First-principles data

Task: estimate the r²SCAN result for tetragonal Ir2CaGe2 (P4/nmm, tetragonal).
Answer: density of states at the Fermi level with spin-orbit coupling 0.40 per eV per atom

Task: estimate the r²SCAN result for Mg3Cu (Pnma).
Answer: stiffness coefficient c44 33.5 GPa, stiffness coefficient c55 21.3 GPa and stiffness coefficient c66 36.1 GPa

Q: What does r²SCAN give for BiMg2O4 (Fd-3m)?
A: The magnitude of C_Q(O) is 5.94 MHz and the highest O NQR frequency is 1.78 MHz.

Task: estimate the r²SCAN result for Sm2Ni3Si5 (Ibam).
Answer: average volume of samarium atoms by Bader partitioning 16.9 Å³, average volume of nickel atoms by Bader partitioning 14.2 Å³ and average volume of silicon atoms by Bader partitioning 15.3 Å³

Task: estimate the r²SCAN result for hexagonal NpB2 (P6/mmm, hexagonal).
Answer: ⟨q_Bader⟩(Np) 1.20 e and ⟨q_Bader⟩(B) -0.60 e

Q: What does r²SCAN give for hexagonal PdMg3Sc3Ge2 (P-62m, hexagonal)?
A: The interband contribution to ε_2 at 3 eV is 11 and the interband contribution to ε_2 at 5 eV is 8.3.

Q: What does r²SCAN give for ZrTa3Ni2 (Fmm2)?
A: The electric field gradient V_zz at Zr is -7.67 ×10²¹ V/m², the electric field gradient asymmetry η at the zirconium nucleus is 0.68, the magnitude of C_Q(Zr) is 32.7 MHz, the highest Zr NQR frequency is 9.11 MHz, the electric field gradient V_zz at Ni is 2.91 ×10²¹ V/m² and the electric field gradient asymmetry η at the nickel nucleus is 0.31.

Task: estimate the r²SCAN result for Pd3Pt2 (I4/mmm).
Answer: free-carrier plasma frequency 6.79 eV, v_F,rms 4.28 ×10⁵ m/s, ρ_0λ product 5.73 ×10⁻¹⁶ Ω m², lowest Drude plasma frequency 6.33 eV, maximum plasma energy ħω_p 7.01 eV and best-axis ρλ 5.35 ×10⁻¹⁶ Ω m²